Computed values

compound  system  functional  remark  γ_surf [J/m^2]
(001)-oriented alpha-PbO2-type SnO₂ surface  5.3 Å thick film  PBEsol  -  1.42
(110)-oriented alpha-WSi₂ surface  6.8 Å thick film  PBE  doubtful: it includes the strain energy of another functional's geometry  2.31